| Compound | Symmetry | Case | Theory | Change of the net moment by a vacancy [μB] |
|---|---|---|---|---|
| SrMgHf2S6 | C2/m | neutral S vacancy | r2SCAN | 0.00 |
| MnHfO3 | Ibca | neutral oxygen vacancy defect (Vac_O) | r2SCAN+U | 0.00 |
| Al2Ti8N7 | R-3m | neutral Al vacancy | r2SCAN | 0.00 |
| Bi2TiO5 | Cmc2_1 | neutral titanium vacancy defect (Vac_Ti) | r2SCAN | 2 |